r2SCAN meta-GGA predicts that a neutral Ge-on-Zn antisite (site 1 of 2) in Zn3GeSb4 [I-42m] (32-atom cell) has a mean outward shift of the defect site's first shell of neighbours of 0.061 Å and a largest shift of a host atom of 0.068 Å. GGA-PBEsol gives the Vac_{O}^0 defect (site 3 of 4) in triclinic MgMnVP2O8F2 [P-1] (30-site supercell) a net spin moment of the cell of 12 μB and a largest spin moment on one atom of 3.870 μB.